Computed values

La3Cu8Zn (P3m1); r2SCAN; resistivity–mean free path product along the worst axis 31.7 ×10⁻¹⁶ Ω m²
TaO(AsO4) (Pnma); r2SCAN; ratio of bulk to shear moduli (K/G) 2.77; longitudinal acoustic velocity 5.99 km s⁻¹; transverse acoustic velocity 2.96 km s⁻¹; mean sound velocity v_m 3.32 km s⁻¹; Debye temperature 394 K; minimum lattice thermal conductivity 1.1 W m-1 K-1
BaHfSe2S (P4/mmm); r²SCAN+rVV10; mean Bader effective charge Q_B of Ba 1.55 e; mean Bader effective charge Q_B of Hf 2.17 e; mean Bader effective charge Q_B of Se -1.23 e; mean Bader effective charge Q_B of S -1.26 e
LiLa2SbO6 (P21/c), 121Sb Mössbauer spectrum; r2SCAN; antimony isomer shift referenced to InSb 8.10 mm/s; nuclear quadrupole coupling constant of antimony 0.63 mm/s; main component V_zz of the EFG tensor at Sb -1.45 ×10²¹ V/m²; Sb-site field-gradient asymmetry parameter 0.65
EuAsO2Br (P2_1/m); r2SCAN; volume per atom 20.6 A^3/atom
NbFeGe (Amm2); r2SCAN; electronic density of states at the Fermi level N(E_F) 0.52 per eV per atom
zeolite Li-A(BW) (LiAlSiO4·H2O); r²SCAN + SOC; r²SCAN bandgap including SOC 5.54 eV
Y4Pd15In (P4/mmm); r2SCAN; real relative permittivity (n² − k²) at 633 nm 13; imaginary permittivity ε″ at 633 nm 19
NaCeIn2Cl6 (C2/m); r²SCAN+U; saturation magnetization 0.038 T
Sr2Ag4AuZn3 (P-4m2); r2SCAN; volume per atom 22.1 A^3/atom
CrFe2Ni6 (Fmmm); r2SCAN; logarithmic volume derivative of the magnetic moment 1.05; bulk modulus B 188 GPa
Ca2ZnGa (P4/mmm); r2SCAN; mean atoms-in-molecules (AIM) basin volume for Ca 15.1 Å3; mean atoms-in-molecules (AIM) basin volume for Zn 31.4 Å3; mean atoms-in-molecules (AIM) basin volume for Ga 35.6 Å3
Sr2Ca5Sn3N2 (Cmmm); r2SCAN; main component V_zz of the EFG tensor at Sr -8.22 ×10²¹ V/m²; Sr-site field-gradient asymmetry parameter 0.09; absolute value of eQV_zz/h at the strontium nucleus 60.6 MHz; frequency of the uppermost Sr NQR line 10.1 MHz; main component V_zz of the EFG tensor at N 1.29 ×10²¹ V/m²; N-site field-gradient asymmetry parameter 0.65
Ba3Fe2O5Te (P4/mmm); r2SCAN; shear modulus of elasticity 47.8 GPa; modulus of elasticity 121 GPa; Poisson's ratio σ 0.27; ρ_calc 6.17 g/cm³; bulk modulus B 84.6 GPa; A_U 0.70
Ca3Au2Sb2 (C2/m); r²SCAN+rVV10; mean atoms-in-molecules (AIM) basin volume for Ca 14.5 Å3; mean atoms-in-molecules (AIM) basin volume for Au 28.8 Å3; mean atoms-in-molecules (AIM) basin volume for Sb 41.1 Å3
TlTiSn2Cl8 (P-1); r²SCAN+U+rVV10 shifted to the HSE06 gap; refractive index for 589 nm light polarised at an angle of 54° to the a-axis 2.09; index of refraction at 589 nm along a principal axis tilted 38° from b 2.15; refractive index (589 nm, 32° from c) 2.22
Pd5Au6 (Cmmm); r2SCAN; ε_2^inter(0.5 eV) 50; ε_2^inter(0.75 eV) 35; ε_2^inter(1 eV) 33; ε_2^inter(1.25 eV) 29; ε_2^inter(1.5 eV) 22; ε_2^inter(2 eV) 16
Sr2Zn4AlSn3 (P-4m2); r2SCAN; volume per atom 23.2 A^3/atom
C12H24Cl2CuMn2N4O8 (P-1); r²SCAN+rVV10; volume per atom 9.5 A^3/atom
Ba2YMoO6 (P2_1/c); r²SCAN+U shifted to the HSE06 gap; calculated absorption edge offset above E_g 0.68 eV; optical absorption edge at 10 μm⁻¹ (direct transitions only) 1.82 eV; absorption coefficient at 589 nm from direct transitions 4.0 per μm; photovoltaic efficiency limit of a 0.5 μm film from direct optical transitions 10.0 %
Rb4IBr3 (Cmmm); r²SCAN+rVV10; calculated minimum direct energy gap 4.45 eV; calculated energy gap including spin-orbit interaction 4.22 eV
Sc2Pd9Sb (P4/mmm); r2SCAN; Drude plasma frequency 2.78 eV; root-mean-square Fermi velocity 5.16 ×10⁵ m/s; ρλ 36.1 ×10⁻¹⁶ Ω m²; minimum plasma frequency 2.11 eV; Drude plasma energy (maximum over directions) 3.06 eV; product of resistivity and electron mean free path along the most favourable axis 31.3 ×10⁻¹⁶ Ω m²
CeSe2Br2 (P-1); r²SCAN+rVV10; electron DOS effective mass 32 m0; N_C (300 K) 4.5e+21 cm⁻³; energy of the next conduction band above the lowest one 0.07 eV; hole mass 7.5 m0; m_h* (∥ layers) 11 m0; valence-band density-of-states effective mass 7.5 m0
calcium lanthanum sulfide (I-42d); r2SCAN; hole effective mass in the ab plane 0.97 m0; effective hole mass along the crystallographic c axis 1.1 m0